DFT results

OsTc₂C [P6̄m2]
functional: PBEsol
density: 14.01 g/cm³
ΔE vs. competing phases: 8 meV/atom
total DOS at the Fermi energy: 0.47 per eV per atom